{"compound": "Sb2SnTe3Se2", "space_group": "P1", "method": "SCAN0", "remark": "doubtful: it includes the strain energy of another functional's geometry", "mixing enthalpy with respect to P1 Sb₂SnSe₅ and P1 Sb₂SnTe₅ [meV/atom]": -9.897}